{"compound": "Hf₃Co₃GeSi₂", "space_group": "P6̄2m, No. 189", "method": "PBEsol", "remark": "doubtful", "net spin moment [μB/atom]": 0.00}
{"compound": "AlAsO₄", "space_group": "I4̄, No. 82", "system": "-2% [001] uniaxial strain", "method": "PBEsol", "wavenumber of the lowest-lying optical phonon at the Brillouin zone centre (negative if imaginary) [1/cm]": 137.0, "direction-averaged optical dielectric constant": 2.448, "directionally averaged long-wavelength refractive index": 1.565, "refractive index difference ne − no": 0.003, "observed": "unstrained AlAsO4 (trigonal, P3121): refractive index = 1.596 (at 589.6 nm)"}
{"compound": "ordered Hg₀.₅Zn₀.₅S", "space_group": "P3m1, No. 156", "method": "rSCAN", "average electron effective mass [m0]": 0.11}
{"compound": "Li₃NbS₂Te₂", "space_group": "Cmm2, No. 35", "method": "PET-OMat-S (machine-learned potential)", "compression modulus [GPa]": 23}
{"compound": "PdCo₂NiSi₈", "space_group": "C2/m, No. 12", "method": "MACE-MPA-0 (machine-learned potential)", "compression modulus [GPa]": 165}
{"compound": "GaAl2P2As", "space_group": "Imm2", "method": "vdW-DF", "E_form [eV per atom]": -0.64}
{"compound": "perovskite-type RbNbO₃", "space_group": "Amm2, No. 38", "method": "LDA", "theoretical electronic band gap [eV]": 1.92}
{"compound": "NiPd", "space_group": "Pm3̄m, No. 221", "method": "EAM (force field)", "remark": "without LO-TO splitting", "highest phonon wavenumber at q = 0 (without LO–TO splitting) [1/cm]": 218}